{"compound": "Co2ZnAl3(110) slab", "space_group": "P4/mmm", "system": "8.1 Å slab", "method": "HSE06", "computed band gap [eV]": 0.0}
{"compound": "IrPt", "system": "(001) film, about 8 Å thick, with Rh for the outermost Ir", "method": "HISS", "computed band gap [eV]": 0.0}
{"compound": "PbSnSSe", "space_group": "Cm", "method": "HSE06", "computed band gap [eV]": 1.3}
{"compound": "Au2Cu2SnBi", "space_group": "I4mm", "method": "BEEF-vdW", "computed band gap [eV]": 0.0}
{"compound": "alpha-yttrium fluorosulfide", "method": "HSE06", "computed band gap [eV]": 2.2}
{"compound": "La3PdZn", "space_group": "C2/m", "method": "GGA-PBEsol", "computed band gap [eV]": 0.0}
{"compound": "MgAlGaO4", "space_group": "Imma", "method": "r²SCAN", "computed band gap [eV]": 4.8}
{"compound": "In6Ga2Bi", "space_group": "C2/m", "method": "WC", "computed band gap [eV]": 0.0}